{"formula": "monoclinic RbO₂F₂", "sg": "C2/m", "xc": "GGA-PBEsol", "lattice parameter a [Å]": 6.685, "b-axis lattice constant [Å]": 4.401, "unit-cell edge length c [Å]": 6.940, "mass density [g/cc]": 2.529, "mean NN distance [Å]": 1.810, "angle β between the conventional lattice vectors a and c [degrees]": 90.02}
{"formula": "BaRuO3", "sg": "P63mc", "case": "F substituting for O, 5.56% F", "xc": "r²SCAN", "remark": "doubtful: the cells may differ in a second way, such as a distortion that only some of them made, so their differences needn't come from the stated change", "lattice parameter a [Å]": 5.742, "unit-cell edge length c [Å]": 5.116, "lattice volume change on a per-atom basis [%]": 0.199}
{"formula": "rock-salt TiC", "sg": "Fm-3m", "case": "Mg atom occupying a Ti lattice site (Mg_Ti), on 1 of 27 sublattice sites", "xc": "r²SCAN", "lattice parameter a [Å]": 4.335, "⟨dNN⟩ (dopant site, 6-fold coordination) [Å]": 2.237, "lattice volume change on a per-atom basis [%]": 0.492}
{"formula": "LiFeO3", "sg": "R-3", "case": "Co substituting for Fe, 1 in 8", "xc": "r²SCAN", "lattice parameter a [Å]": 4.821, "unit-cell edge length c [Å]": 13.77, "⟨dNN⟩ (dopant site, 6-fold coordination) [Å]": 1.833, "lattice volume change on a per-atom basis [%]": -0.112}
{"formula": "hexagonal VNb₄Ta₂N₇", "sg": "P-6m2", "case": "S atom occupying a N lattice site (S_N) (site 4 of 4), x_S = 14.3%", "xc": "r²SCAN", "lattice parameter a [Å]": 2.967, "unit-cell edge length c [Å]": 20.44, "⟨dNN⟩ (dopant site, 6-fold coordination) [Å]": 2.399, "lattice volume change on a per-atom basis [%]": 5.660}
{"formula": "CrSCl", "sg": "Pmmn", "xc": "r2SCAN+rVV10", "lattice parameter a [Å]": 3.433, "b-axis lattice constant [Å]": 4.764, "unit-cell edge length c [Å]": 7.310}
{"formula": "tetragonal Ni₅Pt₄Ir", "sg": "P4/mmm", "xc": "r²SCAN", "lattice parameter a [Å]": 2.694, "unit-cell edge length c [Å]": 17.93, "mass density [g/cc]": 16.16, "mean NN distance [Å]": 2.605, "smallest interatomic separation [Å]": 2.582}
{"formula": "tetragonal AlFeO₄", "sg": "I4₁md", "xc": "GGA-PBEsol", "remark": "not the ground state", "lattice parameter a [Å]": 6.179, "unit-cell edge length c [Å]": 5.605, "mass density [g/cc]": 4.557, "mean NN distance [Å]": 1.819, "smallest interatomic separation [Å]": 1.783}
{"formula": "tetragonal AuPd₂Mn", "sg": "P4/mmm", "case": "Mg atom occupying a Mn lattice site (Mg_Mn), x_Mg = 12.5%", "xc": "GGA-PBEsol", "lattice parameter a [Å]": 3.954, "unit-cell edge length c [Å]": 3.830, "⟨dNN⟩ (dopant site, 12-fold coordination) [Å]": 2.787, "lattice volume change on a per-atom basis [%]": 0.415}
{"formula": "rhombohedral Ir₃Ca₂O₈", "sg": "R-3m", "case": "Na atom occupying a Ca lattice site (Na_Ca), on 1 of 4 sublattice sites", "xc": "r²SCAN", "lattice parameter a [Å]": 6.259, "unit-cell edge length c [Å]": 15.08, "⟨dNN⟩ (dopant site, 6-fold coordination) [Å]": 2.400, "lattice volume change on a per-atom basis [%]": -0.402}
{"formula": "Fe3PtPdNi11", "sg": "Pmm2", "xc": "r²SCAN", "lattice parameter a [Å]": 3.571, "b-axis lattice constant [Å]": 7.145, "unit-cell edge length c [Å]": 7.167}
{"formula": "trigonal TaHfSe₃Te", "sg": "P3m1", "case": "As atom occupying a Te lattice site (As_Te), on 1 of 4 sublattice sites", "xc": "r2SCAN+D3(BJ)", "lattice parameter a [Å]": 3.660, "unit-cell edge length c [Å]": 12.68, "⟨dNN⟩ (dopant site, 3-fold coordination) [Å]": 2.572, "lattice volume change on a per-atom basis [%]": -1.188}